First-principles data

Compound  Symmetry  Case  experimental value  Functional  Remark  Calculated bandgap [eV]
SiC  P-4m2, No. 115  -1% (001) biaxial strain  unstrained SiC (phase not stated): band gap = 3.26 eV  GFN1-xTB (tight binding)  -  0.00
NbCrN  P4/nmm  +1% uniaxial strain along [110], other dimensions held  -  rMS-RPBEl  -  0.00
Mg2MoO5  Cmcm  at 15 GPa  -  DD-r²SCANH  -  3.64
Rb2LiI3Br6  C2/m  -  -  PBEsol+D3(BJ)  doubtful: it relaxed to a cell whose proportions differ from the given one's by over 8%  1.08
Sr2OTe  P4/nmm  at 6 GPa  -  MS2  -  1.97
ScY5Sb6  C2/m, No. 12  +1.5% (001) biaxial strain  -  DFT-HSE06  -  0.00
BiPt2BaSb  P21/m, No. 11  in the BaAu2BiSb lattice  -  DFT-PBEsol  -  0.00
Mo3NbHf2  R-3m, No. 166  +2% (0001) biaxial strain  -  MN12-SX  -  0.00
LaFeSnN  P4/nmm  spins alternating (100) planes  -  DFT-r2SCAN  -  0.00
Hf4SeS3Te4  Cm, No. 8  -  -  rev-vdW-DF2  -  0.00
Cu2TiHf3  Amm2, No. 38  -  -  DFT-PBEsol  -  0.00
RhBaO3  P63/mmc, No. 194  -  -  DFT-HSE06  -  0.00